DFT results

r2SCAN gives an In atom (bonded to 6 O; to 5 O without the defect; 3.33 Å from the defect) at an O vacancy holding one H (charge -1; as H on metal; the missing O was bonded to 1 Ga and 2 Zn; nearest metals Zn at 1.6 Å, Ga at 1.6 Å, Zn at 2.2 Å, Zn at 2.6 Å and In at 3.3 Å) in In-Ga-Zn oxide (amorphous, 2:1:1 metal atomic ratio) (remark: such values missed their lab check, which had only other elements; a learned potential made the glass; the structure isn't a minimum in HSE06; it may ionize in a larger cell; metals trap two of the electrons, and in HSE06 such forms are almost never as stable as charge +1; the sign means little, as η is near 1) a ¹¹⁵In nuclear quadrupole coupling constant (C_Q) of -171 MHz and an electric field gradient asymmetry parameter of 0.94.